Relaxed structures from a DFT study of atomic H adsorbed on Si-terminated MnP-type RhSi(011) (axes b < a < c) precovered with 10.1 F per nm²

They can include metastable forms and reference structures, such as a clean host or a free molecule. Learned potentials proposed many of the starting structures, and made any amorphous part.

A slab (F16HRh48Si48), relaxed in rev-vdW-DF2 with the first 48 atoms held:
113
Lattice="13.2151 0 0 -5.5688 11.9845 0 0 0 22.5" pbc="T T F"
Si 12.645 1.027 6
Si 5.431 1.414 6
Si 7.949 4.023 6
Si 0.735 4.41 6
Si 3.253 7.019 6
Si 9.255 7.406 6
Si -1.443 10.016 6
Si 4.559 10.403 6
Rh 10.353 0.718 6.726
Rh 1.421 2.201 6.726
Rh 5.657 3.714 6.726
Rh 9.94 5.197 6.726
Rh 0.961 6.71 6.726
Rh 5.244 8.194 6.726
Rh -3.735 9.707 6.726
Rh 0.548 11.19 6.726
Rh 3.475 0.243 6.992
Rh 7.711 1.756 6.992
Rh -1.221 3.239 6.992
Rh 3.015 4.752 6.992
Rh 7.298 6.235 6.992
Rh -1.681 7.748 6.992
Rh 2.602 9.231 6.992
Rh 6.838 10.744 6.992
Si 3.701 2.543 7.718
Si 9.702 2.93 7.718
Si -0.995 5.539 7.718
Si 5.006 5.926 7.718
Si 7.524 8.535 7.718
Si 0.31 8.922 7.718
Si 2.828 11.531 7.718
Si -4.386 11.918 7.718
Si 0.161 2.173 8.795
Si 6.162 2.559 8.795
Si 8.68 5.169 8.795
Si 1.466 5.556 8.795
Si 3.984 8.165 8.795
Si -3.23 8.552 8.795
Si -0.712 11.161 8.795
Si 5.289 11.548 8.795
Rh 6.848 0.35 9.521
Rh 11.084 1.863 9.521
Rh 2.152 3.346 9.521
Rh 6.388 4.859 9.521
Rh -2.544 6.343 9.521
Rh 1.692 7.856 9.521
Rh 5.975 9.339 9.521
Rh -3.004 10.852 9.521
Rh 4.218 1.387 9.74
Rh -0.484 4.372 9.747
Rh 8.054 7.38 9.717
Rh -0.969 8.902 9.736
Rh 8.458 2.934 9.767
Rh 3.722 5.889 9.752
Rh 3.366 10.387 9.753
Rh 7.586 11.92 9.77
Si 9.131 0.703 10.495
Si 1.948 1.107 10.502
Si 10.454 4.107 10.526
Si -0.267 6.697 10.497
Si 5.744 7.069 10.452
Si 8.263 9.685 10.476
Si 1.067 10.078 10.469
Si 4.434 3.708 10.562
Si 11.631 0.777 11.581
Si 0.858 3.446 11.647
Si 6.937 3.732 11.599
Si -2.432 9.774 11.632
Si 5.541 0.591 11.651
Si 9.438 6.396 11.662
Si 2.269 6.707 11.69
Si 4.672 9.357 11.665
Rh 3.299 0.074 12.146
Rh -1.41 3.048 12.148
Rh 7.686 1.461 12.211
Rh 2.846 4.423 12.222
Rh 7.12 6.143 12.169
Rh 2.354 9.018 12.164
Rh 6.714 10.493 12.203
Rh -1.757 7.546 12.256
Rh 0.625 1.05 12.397
Rh 9.11 4.063 12.424
Rh 4.559 7.136 12.406
Rh -0.142 10.204 12.414
Rh 0.314 5.755 12.486
Rh 8.811 8.667 12.48
Rh 4.216 11.735 12.544
Rh 5.059 2.863 12.608
Si 0.438 8.034 13.319
Si 6.531 8.236 13.3
H 5.691 11.079 13.471
Si -4.541 10.808 13.672
Si 1.417 11.6 13.651
Si 9.509 1.858 13.759
Si 5.869 4.873 13.767
F 11.057 2.382 14.199
F -2.994 11.29 14.164
F 1.442 2.115 14.312
Si 2.558 3.363 14.288
F 9.886 5.253 14.346
Si -2.133 6.402 14.278
F 2.612 10.768 14.424
F 4.729 5.589 14.689
F -0.915 5.457 14.801
F 6.152 0.188 14.902
F 3.838 2.525 14.861
F 6.849 4.282 14.903
F 0.609 8.018 14.919
F 6.387 8.335 14.897
F 8.039 10.84 15.144
F 8.93 1.783 15.251
F 2.06 4.252 15.511
F -2.516 7.345 15.504

A slab (F16HRh48Si48), relaxed in rev-vdW-DF2 with the first 48 atoms held:
113
Lattice="13.2151 0 0 -5.5688 11.9845 0 0 0 22.5" pbc="T T F"
Si 12.645 1.027 6
Si 5.431 1.414 6
Si 7.949 4.023 6
Si 0.735 4.41 6
Si 3.253 7.019 6
Si 9.255 7.406 6
Si -1.443 10.016 6
Si 4.559 10.403 6
Rh 10.353 0.718 6.726
Rh 1.421 2.201 6.726
Rh 5.657 3.714 6.726
Rh 9.94 5.197 6.726
Rh 0.961 6.71 6.726
Rh 5.244 8.194 6.726
Rh -3.735 9.707 6.726
Rh 0.548 11.19 6.726
Rh 3.475 0.243 6.992
Rh 7.711 1.756 6.992
Rh -1.221 3.239 6.992
Rh 3.015 4.752 6.992
Rh 7.298 6.235 6.992
Rh -1.681 7.748 6.992
Rh 2.602 9.231 6.992
Rh 6.838 10.744 6.992
Si 3.701 2.543 7.718
Si 9.702 2.93 7.718
Si -0.995 5.539 7.718
Si 5.006 5.926 7.718
Si 7.524 8.535 7.718
Si 0.31 8.922 7.718
Si 2.828 11.531 7.718
Si -4.386 11.918 7.718
Si 0.161 2.173 8.795
Si 6.162 2.559 8.795
Si 8.68 5.169 8.795
Si 1.466 5.556 8.795
Si 3.984 8.165 8.795
Si -3.23 8.552 8.795
Si -0.712 11.161 8.795
Si 5.289 11.548 8.795
Rh 6.848 0.35 9.521
Rh 11.084 1.863 9.521
Rh 2.152 3.346 9.521
Rh 6.388 4.859 9.521
Rh -2.544 6.343 9.521
Rh 1.692 7.856 9.521
Rh 5.975 9.339 9.521
Rh -3.004 10.852 9.521
Rh 4.224 1.386 9.733
Rh -0.49 4.37 9.744
Rh 3.719 5.884 9.747
Rh 8.058 7.384 9.725
Rh -0.972 8.9 9.739
Rh 8.452 2.923 9.76
Rh 3.369 10.389 9.757
Rh 7.582 11.923 9.789
Si 5.748 7.069 10.43
Si 9.144 0.701 10.492
Si 1.963 1.111 10.459
Si 10.446 4.101 10.514
Si -0.272 6.696 10.496
Si 8.258 9.698 10.481
Si 1.063 10.077 10.47
Si 4.432 3.706 10.559
Si 11.673 0.775 11.596
Si 0.835 3.447 11.627
Si 6.929 3.684 11.588
Si 5.525 0.565 11.661
Si 9.446 6.328 11.656
Si 2.248 6.694 11.686
Si 4.679 9.35 11.667
Si -2.442 9.756 11.652
Rh 3.276 0.068 12.133
Rh 11.768 3.053 12.149
Rh 7.105 6.092 12.144
Rh 7.688 1.423 12.209
Rh 2.837 4.411 12.209
Rh 2.354 9.008 12.153
Rh 0.683 1.178 12.337
Rh -1.764 7.526 12.259
Rh 6.774 10.468 12.298
Rh 9.096 4.03 12.414
Rh 4.54 7.117 12.368
Rh 8.793 8.558 12.447
Rh -0.153 10.186 12.418
Rh 0.3 5.737 12.485
Rh 4.25 11.711 12.537
Rh 5.046 2.836 12.601
Si 0.439 8.017 13.312
Si 6.508 8.132 13.29
H 5.71 11.131 13.501
Si 1.409 11.574 13.654
Si 9.496 1.82 13.764
Si 5.903 4.822 13.766
Si -4.696 10.357 13.906
F -3.411 11.392 14.121
F 11.033 2.381 14.2
F 1.405 2.174 14.329
Si 2.556 3.388 14.292
Si -2.137 6.384 14.284
F 9.863 5.267 14.375
F 2.616 10.742 14.408
F 4.77 5.534 14.691
F 3.82 2.511 14.847
F -0.923 5.42 14.784
F 6.156 0.151 14.917
F 6.889 4.224 14.893
F 0.616 7.994 14.912
F 6.322 8.205 14.884
F 8.933 1.712 15.26
F 8.121 10.202 15.438
F 2.105 4.292 15.521
F -2.469 7.341 15.515

A slab (F16HRh48Si48), relaxed in rev-vdW-DF2 with the first 48 atoms held:
113
Lattice="13.2151 0 0 -5.5688 11.9845 0 0 0 22.5" pbc="T T F"
Si 12.645 1.027 6
Si 5.431 1.414 6
Si 7.949 4.023 6
Si 0.735 4.41 6
Si 3.253 7.019 6
Si 9.255 7.406 6
Si -1.443 10.016 6
Si 4.559 10.403 6
Rh 10.353 0.718 6.726
Rh 1.421 2.201 6.726
Rh 5.657 3.714 6.726
Rh 9.94 5.197 6.726
Rh 0.961 6.71 6.726
Rh 5.244 8.194 6.726
Rh -3.735 9.707 6.726
Rh 0.548 11.19 6.726
Rh 3.475 0.243 6.992
Rh 7.711 1.756 6.992
Rh -1.221 3.239 6.992
Rh 3.015 4.752 6.992
Rh 7.298 6.235 6.992
Rh -1.681 7.748 6.992
Rh 2.602 9.231 6.992
Rh 6.838 10.744 6.992
Si 3.701 2.543 7.718
Si 9.702 2.93 7.718
Si -0.995 5.539 7.718
Si 5.006 5.926 7.718
Si 7.524 8.535 7.718
Si 0.31 8.922 7.718
Si 2.828 11.531 7.718
Si -4.386 11.918 7.718
Si 0.161 2.173 8.795
Si 6.162 2.559 8.795
Si 8.68 5.169 8.795
Si 1.466 5.556 8.795
Si 3.984 8.165 8.795
Si -3.23 8.552 8.795
Si -0.712 11.161 8.795
Si 5.289 11.548 8.795
Rh 6.848 0.35 9.521
Rh 11.084 1.863 9.521
Rh 2.152 3.346 9.521
Rh 6.388 4.859 9.521
Rh -2.544 6.343 9.521
Rh 1.692 7.856 9.521
Rh 5.975 9.339 9.521
Rh -3.004 10.852 9.521
Rh 8.424 2.909 9.737
Rh -0.464 4.381 9.733
Rh 3.761 5.939 9.749
Rh 8.038 7.38 9.744
Rh 3.34 10.365 9.745
Rh 7.544 11.886 9.748
Rh 4.222 1.38 9.757
Rh -0.936 8.922 9.757
Si 1.907 1.095 10.445
Si 9.13 0.705 10.498
Si 4.431 3.699 10.467
Si 10.46 4.082 10.472
Si -0.265 6.693 10.479
Si 5.763 7.105 10.511
Si 8.246 9.709 10.536
Si 1.061 10.095 10.52
Si 6.974 3.782 11.635
Si 9.361 6.545 11.641
Si 2.23 6.747 11.622
Si 4.675 9.427 11.647
Si -2.455 9.699 11.578
Si 5.657 0.389 11.666
Si 11.671 0.724 11.695
Si 0.879 3.42 11.688
Rh 7.116 6.061 12.145
Rh 2.404 9.035 12.139
Rh 11.765 3.035 12.16
Rh 2.983 4.501 12.153
Rh -1.735 7.455 12.194
Rh 6.665 10.413 12.211
Rh 3.333 0.116 12.279
Rh 7.657 1.558 12.266
Rh 0.755 1.177 12.399
Rh 9.256 4.201 12.424
Rh 4.438 7.03 12.409
Rh -0.284 10.04 12.415
Rh 5.017 2.664 12.465
Rh 0.349 5.731 12.471
Rh 4.148 11.744 12.484
Rh 8.856 8.826 12.559
Si 9.865 2.037 13.32
Si 2.694 2.326 13.252
Si 4.853 4.824 13.679
Si -2.414 5.614 13.664
Si 0.114 7.834 13.727
H 3.689 0.129 13.824
Si -3.572 10.755 13.759
F 6.396 5.304 14.175
F 1.653 8.37 14.186
Si 7.305 0.405 14.29
F 5.218 8.147 14.323
Si 6.359 9.368 14.284
F 0.554 11.234 14.369
F -1.218 4.808 14.454
F -4.64 11.614 14.638
F 2.965 11.461 14.814
F 10.047 2.011 14.919
F 2.591 2.38 14.855
F 9.945 6.192 14.896
F 7.622 8.512 14.86
F -2.693 10.078 14.929
F 4.209 4.824 15.148
F -0.464 7.731 15.219
F 6.921 1.355 15.511
F 5.891 10.287 15.496

A slab (F16HRh48Si48), relaxed in rev-vdW-DF2 with the first 48 atoms held:
113
Lattice="13.2151 0 0 -5.5688 11.9845 0 0 0 22.5" pbc="T T F"
Si 12.645 1.027 6
Si 5.431 1.414 6
Si 7.949 4.023 6
Si 0.735 4.41 6
Si 3.253 7.019 6
Si 9.255 7.406 6
Si -1.443 10.016 6
Si 4.559 10.403 6
Rh 10.353 0.718 6.726
Rh 1.421 2.201 6.726
Rh 5.657 3.714 6.726
Rh 9.94 5.197 6.726
Rh 0.961 6.71 6.726
Rh 5.244 8.194 6.726
Rh -3.735 9.707 6.726
Rh 0.548 11.19 6.726
Rh 3.475 0.243 6.992
Rh 7.711 1.756 6.992
Rh -1.221 3.239 6.992
Rh 3.015 4.752 6.992
Rh 7.298 6.235 6.992
Rh -1.681 7.748 6.992
Rh 2.602 9.231 6.992
Rh 6.838 10.744 6.992
Si 3.701 2.543 7.718
Si 9.702 2.93 7.718
Si -0.995 5.539 7.718
Si 5.006 5.926 7.718
Si 7.524 8.535 7.718
Si 0.31 8.922 7.718
Si 2.828 11.531 7.718
Si -4.386 11.918 7.718
Si 0.161 2.173 8.795
Si 6.162 2.559 8.795
Si 8.68 5.169 8.795
Si 1.466 5.556 8.795
Si 3.984 8.165 8.795
Si -3.23 8.552 8.795
Si -0.712 11.161 8.795
Si 5.289 11.548 8.795
Rh 6.848 0.35 9.521
Rh 11.084 1.863 9.521
Rh 2.152 3.346 9.521
Rh 6.388 4.859 9.521
Rh -2.544 6.343 9.521
Rh 1.692 7.856 9.521
Rh 5.975 9.339 9.521
Rh -3.004 10.852 9.521
Rh 4.223 1.376 9.739
Rh -0.469 4.384 9.719
Rh 3.725 5.901 9.734
Rh 8.062 7.383 9.743
Rh 3.345 10.383 9.75
Rh 8.422 2.89 9.754
Rh -0.938 8.93 9.752
Rh 7.576 11.921 9.805
Si 10.436 4.075 10.45
Si 1.961 1.103 10.484
Si 4.434 3.698 10.493
Si -0.268 6.69 10.476
Si 5.771 7.072 10.454
Si 8.245 9.712 10.47
Si 1.058 10.104 10.505
Si 9.145 0.707 10.574
Si 11.667 0.779 11.588
Si 0.912 3.421 11.629
Si 2.245 6.754 11.625
Si 4.629 9.507 11.618
Si -2.454 9.741 11.639
Si 5.568 0.426 11.66
Si 6.971 3.679 11.69
Si 9.399 6.363 11.686
Rh 3.282 0.053 12.139
Rh 7.05 5.999 12.143
Rh 2.401 9.04 12.137
Rh 7.582 1.398 12.228
Rh -1.41 3.175 12.185
Rh -1.729 7.479 12.161
Rh 2.951 4.531 12.255
Rh 0.643 1.18 12.357
Rh 9.248 4.144 12.407
Rh 4.527 7.16 12.386
Rh 8.864 8.648 12.402
Rh -0.256 10.022 12.419
Rh 6.746 10.405 12.361
Rh 5.01 2.717 12.469
Rh 0.299 5.653 12.49
Rh 4.266 11.86 12.672
Si 5.151 4.999 13.298
Si -1.996 5.268 13.299
H 5.752 11.179 13.518
Si 0.142 7.805 13.689
Si 6.025 8.464 13.702
Si 10.563 1.927 13.797
Si -4.684 10.381 13.925
F 1.689 8.287 14.173
F -3.444 11.46 14.171
Si 7.303 0.329 14.287
F 1.358 2.265 14.324
Si 2.577 3.393 14.274
F 0.588 11.096 14.33
F 7.222 7.623 14.447
F 9.417 2.606 14.731
F 3.775 2.423 14.798
F 3.003 11.442 14.842
F 11.596 1.403 14.925
F 5.338 4.98 14.897
F -2.166 5.382 14.892
F 5.178 8.99 14.961
F -0.496 7.822 15.161
F 6.846 1.225 15.521
F 2.207 4.329 15.509
F 8.16 10.109 15.451

A slab (F16HRh48Si48), relaxed in rev-vdW-DF2 with the first 48 atoms held:
113
Lattice="13.2151 0 0 -5.5688 11.9845 0 0 0 22.5" pbc="T T F"
Si 12.645 1.027 6
Si 5.431 1.414 6
Si 7.949 4.023 6
Si 0.735 4.41 6
Si 3.253 7.019 6
Si 9.255 7.406 6
Si -1.443 10.016 6
Si 4.559 10.403 6
Rh 10.353 0.718 6.726
Rh 1.421 2.201 6.726
Rh 5.657 3.714 6.726
Rh 9.94 5.197 6.726
Rh 0.961 6.71 6.726
Rh 5.244 8.194 6.726
Rh -3.735 9.707 6.726
Rh 0.548 11.19 6.726
Rh 3.475 0.243 6.992
Rh 7.711 1.756 6.992
Rh -1.221 3.239 6.992
Rh 3.015 4.752 6.992
Rh 7.298 6.235 6.992
Rh -1.681 7.748 6.992
Rh 2.602 9.231 6.992
Rh 6.838 10.744 6.992
Si 3.701 2.543 7.718
Si 9.702 2.93 7.718
Si -0.995 5.539 7.718
Si 5.006 5.926 7.718
Si 7.524 8.535 7.718
Si 0.31 8.922 7.718
Si 2.828 11.531 7.718
Si -4.386 11.918 7.718
Si 0.161 2.173 8.795
Si 6.162 2.559 8.795
Si 8.68 5.169 8.795
Si 1.466 5.556 8.795
Si 3.984 8.165 8.795
Si -3.23 8.552 8.795
Si -0.712 11.161 8.795
Si 5.289 11.548 8.795
Rh 6.848 0.35 9.521
Rh 11.084 1.863 9.521
Rh 2.152 3.346 9.521
Rh 6.388 4.859 9.521
Rh -2.544 6.343 9.521
Rh 1.692 7.856 9.521
Rh 5.975 9.339 9.521
Rh -3.004 10.852 9.521
Rh 4.216 1.377 9.747
Rh -0.463 4.387 9.717
Rh 3.727 5.905 9.736
Rh 8.057 7.378 9.736
Rh 3.344 10.384 9.749
Rh 8.424 2.896 9.755
Rh -0.936 8.933 9.75
Rh 7.583 11.917 9.787
Si 10.44 4.084 10.45
Si 1.941 1.103 10.526
Si 4.432 3.702 10.495
Si -0.265 6.693 10.477
Si 5.767 7.074 10.468
Si 8.256 9.694 10.481
Si 1.065 10.102 10.504
Si 9.137 0.709 10.575
Si 5.574 0.439 11.65
Si 11.636 0.791 11.581
Si 2.269 6.766 11.633
Si 4.639 9.514 11.622
Si -2.472 9.741 11.618
Si 0.932 3.413 11.66
Si 6.976 3.705 11.689
Si 9.394 6.423 11.704
Rh 3.299 0.049 12.139
Rh 2.41 9.048 12.144
Rh 7.573 1.42 12.225
Rh -1.39 3.173 12.175
Rh 7.061 6.021 12.157
Rh -1.728 7.497 12.157
Rh 2.958 4.542 12.266
Rh 6.696 10.473 12.278
Rh 0.599 1.075 12.431
Rh 9.264 4.175 12.402
Rh 4.555 7.178 12.417
Rh -0.257 10.021 12.405
Rh 5.019 2.735 12.471
Rh 0.307 5.666 12.486
Rh 8.84 8.755 12.475
Rh 4.235 11.886 12.68
Si 5.163 5.011 13.315
Si -1.981 5.277 13.291
H 5.733 11.143 13.508
Si 0.148 7.819 13.688
Si 6.113 8.539 13.676
Si -4.524 10.858 13.709
Si 10.559 1.945 13.79
F 1.696 8.295 14.175
F -2.976 11.353 14.188
Si 7.29 0.343 14.281
F 1.395 2.23 14.339
Si 2.586 3.388 14.282
F 0.577 11.108 14.311
F 7.363 7.787 14.44
F 9.41 2.64 14.711
F 3.805 2.452 14.814
F 2.987 11.457 14.845
F 11.58 1.423 14.925
F 5.351 4.987 14.913
F -2.136 5.386 14.887
F 5.243 9.016 14.943
F -0.497 7.841 15.156
F 8.093 10.787 15.197
F 6.826 1.24 15.511
F 2.187 4.325 15.507

A slab (F16Rh48Si48), relaxed in rev-vdW-DF2 with the first 48 atoms held:
112
Lattice="13.2151 0 0 -5.5688 11.9845 0 0 0 22.5" pbc="T T F"
Si 12.645 1.027 6
Si 5.431 1.414 6
Si 7.949 4.023 6
Si 0.735 4.41 6
Si 3.253 7.019 6
Si 9.255 7.406 6
Si -1.443 10.016 6
Si 4.559 10.403 6
Rh 10.353 0.718 6.726
Rh 1.421 2.201 6.726
Rh 5.657 3.714 6.726
Rh 9.94 5.197 6.726
Rh 0.961 6.71 6.726
Rh 5.244 8.194 6.726
Rh -3.735 9.707 6.726
Rh 0.548 11.19 6.726
Rh 3.475 0.243 6.992
Rh 7.711 1.756 6.992
Rh -1.221 3.239 6.992
Rh 3.015 4.752 6.992
Rh 7.298 6.235 6.992
Rh -1.681 7.748 6.992
Rh 2.602 9.231 6.992
Rh 6.838 10.744 6.992
Si 3.701 2.543 7.718
Si 9.702 2.93 7.718
Si -0.995 5.539 7.718
Si 5.006 5.926 7.718
Si 7.524 8.535 7.718
Si 0.31 8.922 7.718
Si 2.828 11.531 7.718
Si -4.386 11.918 7.718
Si 0.161 2.173 8.795
Si 6.162 2.559 8.795
Si 8.68 5.169 8.795
Si 1.466 5.556 8.795
Si 3.984 8.165 8.795
Si -3.23 8.552 8.795
Si -0.712 11.161 8.795
Si 5.289 11.548 8.795
Rh 6.848 0.35 9.521
Rh 11.084 1.863 9.521
Rh 2.152 3.346 9.521
Rh 6.388 4.859 9.521
Rh -2.544 6.343 9.521
Rh 1.692 7.856 9.521
Rh 5.975 9.339 9.521
Rh -3.004 10.852 9.521
Rh 4.215 1.388 9.738
Rh -0.481 4.374 9.748
Rh 8.057 7.383 9.717
Rh -0.968 8.904 9.737
Rh 3.363 10.376 9.737
Rh 8.456 2.938 9.764
Rh 3.727 5.896 9.758
Rh 7.585 11.932 9.753
Si 9.124 0.706 10.48
Si 1.943 1.113 10.509
Si 10.455 4.106 10.524
Si -0.264 6.699 10.498
Si 5.747 7.077 10.453
Si 8.258 9.688 10.478
Si 1.071 10.077 10.47
Si 4.435 3.708 10.56
Si 11.625 0.75 11.624
Si 0.854 3.431 11.649
Si 6.927 3.744 11.6
Si -2.419 9.774 11.638
Si 5.53 0.595 11.652
Si 9.448 6.391 11.661
Si 2.272 6.719 11.695
Si 4.705 9.404 11.706
Rh 3.295 0.075 12.145
Rh 11.799 3.042 12.138
Rh 7.659 1.478 12.199
Rh 2.84 4.425 12.212
Rh 7.123 6.156 12.173
Rh 2.368 9.03 12.162
Rh 6.8 10.482 12.16
Rh -1.744 7.543 12.258
Rh 0.617 1.035 12.407
Rh 9.103 4.059 12.417
Rh 4.561 7.16 12.402
Rh -0.135 10.208 12.416
Rh 0.32 5.751 12.485
Rh 8.836 8.657 12.483
Rh 4.171 11.726 12.469
Rh 5.052 2.878 12.616
Si 0.452 8.037 13.313
Si 6.55 8.251 13.287
Si 9.502 1.843 13.735
Si -4.539 10.811 13.685
Si 1.41 11.611 13.658
Si 5.867 4.889 13.768
F 11.041 2.382 14.188
F -2.998 11.299 14.177
F 1.419 2.148 14.325
Si 2.548 3.38 14.285
F 9.902 5.241 14.338
Si -2.119 6.392 14.276
F 2.609 10.804 14.444
F 4.729 5.589 14.699
F 3.828 2.528 14.841
F -0.899 5.451 14.8
F 6.13 0.203 14.896
F 6.858 4.297 14.896
F 0.627 8.011 14.913
F 6.389 8.365 14.882
F 8.928 1.734 15.227
F 8.025 10.822 15.15
F 2.08 4.282 15.51
F -2.505 7.331 15.504
